First-principles data

Ta-Hf-W compound TaHfW3 (I4mm, tetragonal)
functional: r²SCAN
phonon-limited resistivity at 300 K: 12 μΩ cm

WIr2Si2 (P-3m1)
functional: PBEsol
phonon-limited resistivity at 300 K: 35 μΩ cm

Sr-Ca-Zn compound SrCa2Zn3 (P4/mmm, tetragonal)
functional: r²SCAN
phonon-limited resistivity at 300 K: 22 μΩ cm

Ti4AsSiN2 (P-6m2, hexagonal), on the lattice of Ti4AuSiN2
functional: PBEsol
phonon-limited resistivity at 300 K: 27 μΩ cm

tungsten vanadium nitride WV3N4 (Pmm2, orthorhombic), on the lattice of WMo3N4
functional: PBEsol
phonon-limited resistivity at 300 K: 22 μΩ cm

AuPt3 (Pmmm), on the lattice of RhPt3
functional: r²SCAN
phonon-limited resistivity at 300 K: 9 μΩ cm

titanium molybdenum germanide TiMoGe4 (C2/m, monoclinic)
functional: PBEsol
phonon-limited resistivity at 300 K: 16 μΩ cm

NbCu2Al (P63/mmc)
functional: PBEsol
phonon-limited resistivity at 300 K: 28 μΩ cm

Hf-Pd compound HfPd2 (Fddd, orthorhombic)
functional: r²SCAN
phonon-limited resistivity at 300 K: 15 μΩ cm

Sr-La-Ag-In compound SrLaAgIn (F-43m, cubic)
functional: PBEsol
phonon-limited resistivity at 300 K: 50 μΩ cm

Rh-Cu-Al compound RhCu2Al4 (Cmmm, orthorhombic)
functional: PBEsol
phonon-limited resistivity at 300 K: 8 μΩ cm

Ti-Mo compound Ti4Mo (R-3m, rhombohedral)
functional: PBEsol
phonon-limited resistivity at 300 K: 67 μΩ cm
experiment: Ti0.8Mo0.2 (alloy, Im-3m): resistivity = 118 μΩ cm (298 K)

BaZrCu (P4/nmm), on the lattice of BaZrPt
functional: r²SCAN
phonon-limited resistivity at 300 K: 119 μΩ cm

zirconium tantalum boride ZrTa3B4 (Pmm2, orthorhombic)
functional: PBEsol
phonon-limited resistivity at 300 K: 15 μΩ cm

Y-V-Al compound YV2Al4 (I4/mmm, tetragonal), on the lattice of YNb2Al4
functional: r²SCAN
phonon-limited resistivity at 300 K: 38 μΩ cm

Ti2Ru (I4/mmm)
functional: r²SCAN
phonon-limited resistivity at 300 K: 23 μΩ cm

Y2La2Ge2O (I4/mmm, tetragonal)
functional: PBEsol
phonon-limited resistivity at 300 K: 159 μΩ cm

V-Ru-Cu compound V2Ru3Cu (P4/mmm, tetragonal)
functional: PBEsol
phonon-limited resistivity at 300 K: 20 μΩ cm

V-Mo compound V2Mo (P-3m1, trigonal)
functional: PBEsol
phonon-limited resistivity at 300 K: 15 μΩ cm

TaNb2Mo5 (I4/mmm)
functional: r²SCAN
phonon-limited resistivity at 300 K: 5 μΩ cm

tantalum gallium carbide Ta2GaC (R-3m, rhombohedral)
functional: PBEsol
phonon-limited resistivity at 300 K: 24 μΩ cm

Sc-Ru-Pt compound Sc3Ru2Pt (Cmmm, orthorhombic), on the lattice of Sc3Ru2Ni
functional: r²SCAN
phonon-limited resistivity at 300 K: 5 μΩ cm

Ta-Ag-Zn compound TaAg3Zn2 (P4/mmm, tetragonal)
functional: PBEsol
phonon-limited resistivity at 300 K: 11 μΩ cm

La-Au-Ag-Zn compound LaAu2AgZn2 (P-3m1, trigonal)
functional: r²SCAN
phonon-limited resistivity at 300 K: 27 μΩ cm